Simulation summary

Compound  System  Method  Remark  Result
the gas-phase reaction Ru(C2H5)Cp(CO)2 + Si(NH2)4 → Ru(NHSi(NH2)3)Cp(CO)2 + C2H6  second reactant: a molecular model of an amino group; surface modeled: silicon nitride  r²SCAN-D4//ωB97X-D3(BJ)  not checked against measurements; another of the model's groups binds in the highest saddle, which may lie too low  enthalpy barrier at 298 K with respect to the free reactants on the singlet potential energy surface 143.7 kJ mol⁻¹
ruthenium interstitial in amorphous MgSiO3  defect charge -1, energetically preferred site of each cell, arithmetic mean over cells  r2SCAN  this method missed its lab check; a learned potential made the glass  distance from Ru to its nearest neighbor 1.93 Å
unsupported (110) nanosheet comprising 4 cationic layers of t-HfO2 (P42/nmc)  (a, b, c) = (3.6, 3.6, 5.2) Å for indexing, 2:1 F-for-O exchange on both faces, 2 O replaced per face per 26 Å² cell  r²SCAN+rVV10  not checked against measurements; the film left that phase as it relaxed, and what it became depends on the search  (d_1,2 − d_bulk)/d_bulk for cation planes numbered from the surface (mean over both sides of the slab) 11.9 %; (d_2,3 − d_bulk)/d_bulk for cation planes numbered from the surface (mean over both sides of the slab) -8.1 %
wz-GaN:Zn,Ge with 8.33% Zn and 8.33% Ge as percentages of all cation sites  zero stress, one Ga40Zn4Ge4N48 special quasirandom structure (SQS), single-domain  HSE06  the same calculation in r2SCAN+rVV10 missed its lab check  33 component of the piezoelectric strain tensor d 2.6 pm/V; 31 component of the piezoelectric strain tensor d -1.3 pm/V; 15 component of the piezoelectric strain tensor d -2.9 pm/V; effective piezoelectric coefficient d33,f of a clamped film along c 1.88 pm/V
elementary step BI3* + * → BI2* + I* on Mo(111)  -  harmonic transition-state theory on r²SCAN+rVV10//rev-vdW-DF2  the same calculation in rev-vdW-DF2 missed its lab check on barriers; no saddle was found on the path; a reactant or product has no intact minimum; further bonds break past the saddle  log10 k_f(200 °C) in s⁻¹ 12.9; log10 k_f(300 °C) in s⁻¹ 13.0; log10 k_f(400 °C) in s⁻¹ 13.0; base-10 logarithm of the reactive sticking coefficient at 300 °C 0.0
H interstitial near the amorphous Al2O3/amorphous InGaZnO4 interface  2.1 Å from interface 1 in a-InGaZnO4, bonded to 1 O for q = +1 and to 1 Zn for q = -1  HSE06  one site in one model; one charge is only metastable; this method missed its lab check  +1/0 trap level above the valence band edge of amorphous InGaZnO4 6.09 eV; E_C − E_t (+1/0, a-InGaZnO4) -3.47 eV; +1/0 trap level above the valence band edge of amorphous Al2O3 5.68 eV; E_C − E_t (+1/0, a-Al2O3) -0.24 eV; +1/-1 trap level above the valence band edge of amorphous InGaZnO4 3.91 eV; E_C − E_t (+1/-1, a-InGaZnO4) -1.28 eV
gaseous ZrCl(NMe2)3  -  PBE0-D3(BJ)  -  central-atom-to-ligand Zr-Cl distance 2.417 Å; central-atom-to-ligand Zr-N distance 2.021 Å; q_IAO of the central Zr 1.32 e; net atomic charge of the central zirconium atom by Bader partitioning 2.36 e
gaseous ZrCl(NMe2)  name: chloro(dimethylamido)zirconium  B2GP-PLYP-D3(BJ)//ωB97X-D3(BJ)  the singlet is spin-contaminated, so the true gap may differ much; a ground state's spin is unsure  ΔE(triplet → singlet) excluding zero-point energy 0.06 eV